Crystal  Space group  Theory  Mean distance from In to its 4 nearest neighbours [Å]  Mean distance from Al to its 4 nearest neighbours [Å]
AlInSe2  Cm  r2SCAN+D3(BJ)  2.676  2.482